Simulation summary

- YFeIrSi2 (100) [I-4m2, No. 119], 8.0-Å-thick slab: HSE06 calculated band gap 0.00 eV
- Zr2Zn3In3 [Pmmm, No. 47], Hf-on-Zr substitution, substitution level 1/8: HSE06 density of states within about 0.4 eV of the Fermi level 0.240 states/eV per atom
- Mg2LaSnGe [I4mm, No. 107]: PET-MAD-S 1.6 (machine-learned potential) lowest optical phonon at the zone centre (negative if imaginary) 83.17 cm⁻¹
- ordered Zr0.5Ti0.5GeO4 [I-4, No. 82]: HSE06 elastic Debye temperature 578.4 K